Calculated properties

## dizirconium silicide (Zr2Si) (#140), Ti_{Si}, substituted fraction x = 1/8
DFT (r2SCAN) results
energy of substitution: 3.44 eV

## CuNpPO (#129), Y_{Np}, substituted fraction x = 1/8
PET-OMat-S (machine-learned potential) results
energy of substitution: -1.16 eV

## TiPdTe4 (P-3m1), Pb substituting for Ti, 1 in 4
rVV10 results
energy of substitution: 1.61 eV

## Mg3ZrCu4 (R-3m), Sc substituting for Zr, 1 in 4
DFT (r2SCAN) results
energy of substitution: -0.25 eV

## zinc-blende SiGe (F-43m), Nb substituting for Si, 1 in 27
MACE-MPA-0 (machine-learned potential) results
energy of substitution: 2.51 eV

## pyrite-type lead dioxide (#205), Al_{Pb}, substituted fraction x = 1/16
hybrid DFT (HSE06) results
remark: doubtful: it includes the strain energy of another functional's geometry
energy of substitution: -3.29 eV

## AlInP2 (#8), Ge_{P} (site 1 of 6), substituted fraction x = 1/18
MACE-MPA-0 (machine-learned potential) results
energy of substitution: 1.30 eV

## silver(III) oxide (Ag2O3) (#43), Ir_{Ag}, substituted fraction x = 1/12
SOGGA results
remark: doubtful: it includes the strain energy of another functional's geometry
energy of substitution: -1.27 eV

## CuLaBaSe3 (#62), Sr_{La}, substituted fraction x = 1/8
hybrid DFT (HSE06) results
remark: doubtful: it includes the strain energy of another functional's geometry
energy of substitution: 2.33 eV

## IrB3 (P63/mmc), Al substituting for B (6-fold site), 1 in 54
PET-OMAD-S (machine-learned potential) results
energy of substitution: 2.30 eV

## A15 AuTa3, Nb_{Au}, substituted fraction x = 1/8
DFT-PBEsol results
energy of substitution: -0.41 eV

## Ti2CAs (#166), Nb_{Ti}, substituted fraction x = 1/14
r²SCAN+rVV10 results
energy of substitution: 0.58 eV

## B2 CoAl (Pm-3m), Cu substituting for Co, 1 in 16
MACE-MPA-0 (machine-learned potential) results
energy of substitution: 0.83 eV

## foordite tin niobate, vanadium substitutional on Nb, substituted fraction x = 1/8
PET-MAD-S 1.6 (machine-learned potential) results
energy of substitution: 1.67 eV

## CuPt-ordered In2PAs, Mg_{In} (next to 3 As and 1 P), substituted fraction x = 1/14
DFT-PBEsol results
energy of substitution: 0.13 eV

## ScZnGaO4 (Imma), Cd substituting for Ga, 1 in 4
OFR2 results
remark: doubtful: it includes the strain energy of another functional's geometry
energy of substitution: 3.66 eV

## Hg5Cd2Te7 (#119), In_{Hg} (site 1 of 3), substituted fraction x = 1/10
vdW-DF-C09 results
remark: doubtful: it includes the strain energy of another functional's geometry
energy of substitution: 0.03 eV

## tantalum diboride (TaB2) (#164), Y_{Ta}, substituted fraction x = 1/18
PET-OMat-S (machine-learned potential) results
energy of substitution: -0.45 eV

## ditantalum silicide (Ta2Si) (#140), Zn_{Si}, substituted fraction x = 1/8
r²SCAN+SOC results
energy of substitution: 1.51 eV

## SnIn2Au2Sb (#115), Bi_{Sb}, substituted fraction x = 1/4
PET-OMAD-S (machine-learned potential) results
energy of substitution: 0.00 eV

## B20 AlPt (#198), Mg_{Al}, substituted fraction x = 1/16
AM05 results
remark: doubtful: it includes the strain energy of another functional's geometry
energy of substitution: 0.89 eV

## In5PdZr (#123), Ni_{Pd}, substituted fraction x = 1/4
hybrid DFT (HSE06) results
energy of substitution: 0.90 eV

## Al6Zn2Sr (#123), Ca_{Sr}, substituted fraction x = 1/4
hybrid DFT (HSE06) results
remark: doubtful: it includes the strain energy of another functional's geometry
energy of substitution: -0.11 eV

## B2 nickel monoaluminide, Sn_{Ni}, substituted fraction x = 1/16
DFT (LDA) results
remark: doubtful: it includes the strain energy of another functional's geometry
energy of substitution: 3.63 eV

## LiF2H (#166), S_{F}, substituted fraction x = 1/16
DFT-PBEsol results
energy of substitution: 6.42 eV

## Ni (Fm-3m), Cr substituting for Ni, 1 in 27
DFT-PBEsol results
remark: doubtful
energy of substitution: 0.08 eV

## MoZrN2 (#148), Hf_{Zr} (site 2 of 2), substituted fraction x = 1/12
DFT-PBEsol results
energy of substitution: -0.03 eV

## Bi4Ta2O11 (P-1), Se substituting for O (site 4 of 11), 1 in 22
BLYP results
remark: doubtful: it includes the strain energy of another functional's geometry
energy of substitution: 3.41 eV

## MoSTe, Re_{Mo} (8-fold site) in a sheet, substituted fraction x = 1/12
MACE-MPA-0 (machine-learned potential) results
energy of substitution: 1.08 eV

## Ga3In5P5Sb3 (#1), Ru_{Ga} (site 2 of 3), substituted fraction x = 1/6
hybrid DFT (HSE06) results
remark: doubtful: it includes the strain energy of another functional's geometry
energy of substitution: 1.74 eV

## B11 AuTi, Y_{Ti}, substituted fraction x = 1/16
DFT-PBEsol results
energy of substitution: 0.61 eV

## 3R-CuScO2, Fe_{Cu}, substituted fraction x = 1/7
TM results
remark: doubtful: it includes the strain energy of another functional's geometry
energy of substitution: 0.71 eV